Crystal & Space group & Case & Method & Remark & Result & lab value \\
\hline
Hf$_5$Ta$_4$Ti & P4/mmm & - & PBEsol & - & mean atomic volume 19.3 A^3/atom & - \\
Au3Si & Pm-3m & - & r2SCAN+SOC & - & density of states within about 0.2 eV of the Fermi energy 0.352 states/eV per atom & - \\
chalcopyrite silver indium selenide & I-42d & +1.6% uniaxial strain along [001] & B1WC & - & E$_{onset}$ (α = 10 μm⁻¹) 2.191 eV; power reflection coefficient at 589 nm 24.73 %; 589 nm refractive index 2.910; extinction coefficient at 589 nm 0.420; 193 nm refractive index 2.340; extinction coefficient at 193 nm 1.498 & unstrained AgInSe2 (chalcopyrite, I-42d): refractive index = 2.62 (at 10600 nm) \\
TeSeO4 & Pmm2 & - & TM & doubtful: it includes the strain energy of another functional's geometry & energy relative to the Pmmn ordering 3.909 meV per atom & - \\
Cd$_4$Rh$_2$Mn & P4/mmm & on the lattice of MnRh2Ga4 & optB88-vdW & - & density of states within about 0.4 eV of the Fermi energy 0.534 states/eV per atom; maximum local spin moment 3.181 μ_B & - \\
Ga$_4$InAuSe$_8$ & P-42m & - & PBEsol & - & lowest zone-center optical phonon frequency (negative if imaginary) 29.03 cm⁻¹ & - \\
GaZn$_2$AlNi$_3$ & C2/m & - & vdW-DF-cx & - & density of states within about 0.2 eV of the Fermi energy 0.510 states/eV per atom & - \\
CuAlSSe & Pc & P1 order with 50% unlike pairs & M05 & - & computed band gap 3.84 eV & - \\
dimagnesium carbide (Mg$_2$C) & Fm-3m & -2% uniaxial strain along [111] & HSE06 & - & a-axis lattice constant 5.394 Å; density 2.567 g cm⁻³; mean NN distance 2.296 Å; minimum first-shell coordination distance d$_{min}$ of C 2.296 Å; maximum first-shell bond length around carbon 2.349 Å; average transverse strain 0.496 % & unstrained Mg2C (cubic, Fm-3m): density = 2.503 g/cm³ \\
Cu$_4$IrTi & F-43m & - & HSE06 & - & computed band gap 0.00 eV & - \\
Sc$_4$CdSb$_4$Se & R3m & - & PET-MAD-S 1.6 (machine-learned potential) & - & mean atomic volume 34.5 A^3/atom & - \\
zinc silicon phosphide (ZnSiP$_2$) & Pna2$_1$ & +1.5% uniaxial strain along [100], other dimensions held & HSE06 & - & computed band gap 2.31 eV & unstrained ZnSiP2 (chalcopyrite, I-42d): band gap = 2.07 eV (298 K, pseudodirect, possibly indirect) \\
Nb2GaSn3 & Fdd2 & on the lattice of Nb2Sn3Pb & HSE06 & - & density of states within about 0.4 eV of the Fermi energy 0.377 states/eV per atom & - \\
HfNiPb & Pnma & - & PET-OMat-S (machine-learned potential) & - & heat of formation -0.12 eV atom⁻¹ & - \\
V2TaMn3 & P4/mmm & - & r²SCAN & - & density of states within about 0.2 eV of the Fermi energy 0.292 states/eV per atom & - \\
ZrSi5N8 & F-43m & - & GLLB-SC & - & hole effective mass m$_h$* harmonically averaged over directions 1.794 m0 & - \\